Ti3Ga2Al (P4/mmm), (103) slab, slab: large / BEEF-vdW, on RPBE's structures / adsorption energy of H by BEEF-vdW: -0.76 eV / adsorption energy of N by BEEF-vdW: -1.94 eV / adsorption energy of H less that of N by BEEF-vdW: 1.18 eV